PBE0 run on magnesium hafnate (MgHfO3) (R3c) finished: calculated bandgap energy = 7.65 eV
DFT-r2SCAN run on Ba3Zn4 (Immm) finished: formation enthalpy = -0.18 eV/atom
DFT-r2SCAN run on (112)-oriented Y3Au4Ga7 surface (Immm) finished: surface energy = 1.04 J/m2
G0W0 from r²SCAN, before the exciton run on Sc3BO6 (Cmc21) finished: calculated G0W0 band gap without excitonic effects = 6.42 eV
BSE on r²SCAN run on Li5NCl2 (R-3m) finished: N K-edge XLD = 3.98 Mb, redshift of the first nitrogen K-edge peak from the conduction band onset by the Bethe-Salpeter equation = 0.4 eV
BSE on r²SCAN run on thortveitite-type indium disilicate finished: O K-edge XLD = 2.60 Mb, redshift of the first oxygen K-edge peak from the conduction band onset by the Bethe-Salpeter equation = 0.0 eV
TASK run on Sr5W3O14 (Aea2) finished: calculated bandgap energy = 3.21 eV
r²SCAN+U run on zircon scandium vanadate finished: magnetic moment per atom = 0.00 μ_B/atom
DFT-HSE06 run on cesium fluorosulfite (CsSO2F) (Pnma) finished: magnetic moment per atom = 0.00 μ_B/atom
r²SCAN+rVV10 run on RbNaSnTe5 (I4/mcm) finished: formation enthalpy = -0.60 eV/atom
DFT-r2SCAN run on NpNiRu (Imma) finished: noncollinear (NCL) energy gain ΔE vs. the lowest collinear (CL) state = 0.0 meV per magnetic atom, noncollinear stabilization energy with the crystal structure held fixed = 0.0 meV per magnetic atom, noncoplanar stabilization energy relative to the most stable coplanar or collinear spin configuration = 0.0 meV per magnetic atom, stabilization energy of the most stable spin configuration found, collinear or not, relative to the trial's own configuration = 0.0 meV per magnetic atom, m_net per magnetic atom (spins free to rotate) = 0.00 μ_B, magnetization allowing for noncollinear spins = 0.00 T
DFT-r2SCAN run on Zr3Ru (Cmcm) finished: crystal density = 7.41 g/cm^3, ΔE vs. competing phases = 78 meV/atom, cohesive energy = 6.12 eV/atom, density of states at the Fermi energy = 1.15 per eV per atom
DFT-HSE06 run on Ca2BeN2 (C2/m) finished: calculated bandgap energy = 2.27 eV
Boltzmann equation in the hybrid HSE06 run on RuAl3 (P42/mnm) finished: off-diagonal fraction κOD/κL at 300 K from phonon Boltzmann transport at the HSE06 level = 3.11 %, highest-to-lowest directional ratio of lattice thermal conductivity κl at 300 K obtained by solving the BTE with HSE06 = 1.29, HSE06 Boltzmann-transport lattice thermal conductivity κl along the poorest-conducting direction at 300 K = 7.50 W/(m K), avg. phonon linewidth/frequency (300 K, BTE, HSE06) = 1.20 %, directionally averaged HSE06 κL at 300 K = 8.93 W/(m K)
r²SCAN's bands fitted to HSE06's (with spin-orbit coupling) run on TlIn5S7 (P21/m) finished: bandgap of the input band structure (HSE06 with SOC) = 1.22 eV
r²SCAN+rVV10 run on C2F6 (C2/m), (13-1) surface finished: surface energy = 0.11 J/m2